r²SCAN run on Zr3TlC (Pm-3m) finished: density = 8.52 g/cm³, energy above competing phases = 71 meV/atom, cohesive energy = 5.89 eV/atom, states at Fermi level = 0.52 per eV per atom
r²SCAN run on CuCd2AlTe4 (I-42m) finished: density = 5.51 g/cm³, energy above competing phases = 15 meV/atom, cohesive energy = 2.82 eV/atom
r²SCAN run on HfZrO4 (P-4m2, no. 115) finished: density = 8.25 g/cm³, energy above competing phases = 38 meV/atom, cohesive energy = 7.64 eV/atom
r²SCAN run on ScTiO (P4/nmm, no. 129) finished: density = 4.51 g/cm³, energy above competing phases = 29 meV/atom, cohesive energy = 5.97 eV/atom, states at Fermi level = 0.61 per eV per atom
r²SCAN run on Ba2Ir2Sn (C2/c, no. 15) finished: density = 9.55 g/cm³, energy above competing phases = 98 meV/atom, cohesive energy = 4.77 eV/atom, states at Fermi level = 0.21 per eV per atom
HSE run on Ba3ZrNb2O9 (P-3m1, no. 164) finished: density = 6.60 g/cm³, energy above competing phases = 19 meV/atom
r²SCAN+rVV10 run on Mg2ZnSe2S (Cmc21, no. 36) finished: density = 3.57 g/cm³, energy above competing phases = 44 meV/atom, cohesive energy = 3.58 eV/atom
r²SCAN run on Ga2Al4O8(O2) (Pnnm) finished: density = 3.52 g/cm³, energy above competing phases = 111 meV/atom, cohesive energy = 5.64 eV/atom